crystal	case	theory	remark	result
a Si dangling bond (backed by three Si) near the interface of SiO2 on Si(001) (model 3)	0.9 Å into the Si from interface 2	HISS	one site in one model; the same calculation in HSE06 failed its lab check	thermodynamic charge-state transition energy (0/-1) from the top of the silicon valence band 1.28 eV
O vacancy near the interface of HfO<sub>2</sub>/SiO<sub>2</sub> on the (001) surface of Si	0.9 Å from the lower Si(001) interface (interface 4) into the amorphous SiO<sub>2</sub>, bonded to 2 Si atoms	DFT-HSE06	one site in one model; one charge is only metastable; this method missed its lab check	thermodynamic charge-state transition energy (+1/0) from the top of the silicon valence band -0.88 eV; E<sub>C</sub> − E<sub>t</sub> (+1/0, Si) 2.01 eV; (+1/0) charge transition level above the VBM of amorphous HfO<sub>2</sub> 2.34 eV; E<sub>CBM</sub>(a-HfO<sub>2</sub>) − ε(+1/0) 3.22 eV; (+1/0) charge transition level above the VBM of amorphous SiO<sub>2</sub> 2.91 eV; E<sub>CBM</sub>(a-SiO<sub>2</sub>) − ε(+1/0) 4.57 eV